Computed values

* rhombohedral Lu₂Fe₃Co (space group R3̄m): DFT (r2SCAN) density ρ 10.32 g/cm^3, energy relative to the most stable decomposition products -32 meV/atom, cohesive energy (E_coh) 4.72 eV per atom, density of states at the Fermi energy 0.27 per eV per atom
* trigonal Rb₂LiAlF₆ (space group P3̄m1): DFT (r2SCAN) density ρ 3.63 g/cm^3, energy relative to the most stable decomposition products 24 meV/atom, cohesive energy (E_coh) 4.64 eV per atom
* monoclinic Sr₃NiRu₂O₉ (space group C2/c): DFT (r2SCAN) density ρ 6.14 g/cm^3, energy relative to the most stable decomposition products -49 meV/atom, cohesive energy (E_coh) 5.30 eV per atom
* orthorhombic Ba₂CdO₃ (space group Pnma): DFT (r2SCAN) density ρ 6.38 g/cm^3, cohesive energy (E_coh) 4.52 eV per atom
* hexagonal RbRuO₃ (space group P6₃/mmc): DFT (r2SCAN) density ρ 4.77 g/cm^3, energy relative to the most stable decomposition products 18 meV/atom, cohesive energy (E_coh) 4.49 eV per atom
* TlI-type thallium bromide: r²SCAN+rVV10 density ρ 7.22 g/cm^3, energy relative to the most stable decomposition products 9 meV/atom, cohesive energy (E_coh) 2.86 eV per atom; vs experiment: TlBr (Pm-3m): density = 7.56 g/cm³ (300 K), cohesive energy = 2.4 eV per atom
* orthorhombic Ba₂Be₂HfO₆ (space group C222): DFT (r2SCAN) density ρ 6.18 g/cm^3, energy relative to the most stable decomposition products 37 meV/atom, cohesive energy (E_coh) 6.41 eV per atom
* cubic HfPtSn (space group F4̄3m): DFT (r2SCAN) density ρ 12.80 g/cm^3, cohesive energy (E_coh) 6.19 eV per atom
* rhombohedral Ba₈Au₃ (space group R3̄m): DFT (r2SCAN) density ρ 4.74 g/cm^3, cohesive energy (E_coh) 2.87 eV per atom
* tetragonal Cs₂AgPtCl₆ (space group P4/mmm): r²SCAN+rVV10 density ρ 4.87 g/cm^3, energy relative to the most stable decomposition products 4 meV/atom, cohesive energy (E_coh) 3.31 eV per atom
* rhombohedral NaHoO₂ (space group R3m): DFT (r2SCAN) density ρ 6.53 g/cm^3, energy relative to the most stable decomposition products 88 meV/atom
* Li3VS4 (space group I-42m): r²SCAN+rVV10 density ρ 2.06 g/cm^3, energy relative to the most stable decomposition products 29 meV/atom, cohesive energy (E_coh) 3.99 eV per atom